First-principles data

the reaction H2* → 2 H* on Ir(211) precovered with 2.2 acac per nm², 1.82 nm² cell, acac: acetylacetonate by rev-vdW-DF2 (remark: this method missed its lab check on clean surfaces' barriers; the saddle is mainly another motion than the bond's breaking) → Ea of the reverse step, with the products adsorbed apart as the reference 1.03 eV, transition-state level on the energy profile, with the gas-phase reactant as zero 0.09 eV